First-principles data

* K2WOCl5 (I4mm): BLYP (remark: doubtful: it includes the strain energy of another functional's geometry) formation energy -1.76 eV per atom
* Tl2SBr3Cl3 (Fmm2): optPBE-vdW formation energy -0.73 eV per atom
* Ir3Ge (I4/mcm): rSCAN formation energy -0.11 eV per atom
* SrTiN2 (R-3m): PET-OMAD-S (machine-learned potential) formation energy -1.29 eV per atom
* CaAuGe (P63/mmc): r2SCAN meta-GGA formation energy -0.72 eV per atom
* NaAgGa2S2Te2 (C2): MACE-MPA-0+D3(BJ) (machine-learned potential) formation energy -0.57 eV per atom
* MgCu2HfTe4 (I-42m): PET-MAD-S 1.6 (machine-learned potential) formation energy -0.53 eV per atom
* In3AsSb2 (P3m1): DFT-LDA formation energy -0.12 eV per atom
* ordered In0.2Ga0.8P0.6As0.4 (I-4m2): r2SCAN meta-GGA formation energy -0.45 eV per atom
* ordered ZnGeP1.5Sb0.5 (C2): DFT (PBEsol) formation energy -0.12 eV per atom
* Zr3S2Se3Te (P3m1): DFT (PBEsol) (remark: doubtful: it includes the strain energy of another functional's geometry) formation energy -1.33 eV per atom
* LiZrRuBi (F-43m): r2SCAN meta-GGA formation energy -0.45 eV per atom
* ordered AlP0.2As0.2Sb0.6 (Imm2): PBEsol+D3(BJ) (remark: doubtful: it includes the strain energy of another functional's geometry) formation energy -0.15 eV per atom
* Hg3AsClI2 (Pm): r2SCAN meta-GGA formation energy -0.42 eV per atom
* VRuRhPt (Pmmm): r2SCAN-L formation energy -0.35 eV per atom
* Hf2N2AtBr (C2/c): optB86b-vdW (remark: doubtful: it includes the strain energy of another functional's geometry) formation energy -1.74 eV per atom
* IrCu3 (Pmm2): HSE06 hybrid DFT (remark: doubtful: it includes the strain energy of another functional's geometry) formation energy 0.13 eV per atom
* Nb4C2PS (P-6m2): HSE06 hybrid DFT (remark: doubtful: it includes the strain energy of another functional's geometry) formation energy -0.95 eV per atom
* CuAu-ordered Ga0.5Al0.5As (P-4m2): DFT (PBEsol) formation energy -0.37 eV per atom
* KLi2Bi (Pmmn): DFT-LDA formation energy -0.55 eV per atom
* ordered Zn0.5Hg0.5SnAs2 (I-4): MACE-MPA-0 (machine-learned potential) formation energy -0.09 eV per atom
* ordered LiMg0.5Zn0.5As (P-4m2): r2SCAN meta-GGA formation energy -0.76 eV per atom
* GeSi4C5 (I-4): PET-OMAD-S (machine-learned potential) formation energy -0.14 eV per atom
* ordered Cd0.8Zn0.2Se0.4Te0.6 (Imm2): DFT-LDA formation energy -0.42 eV per atom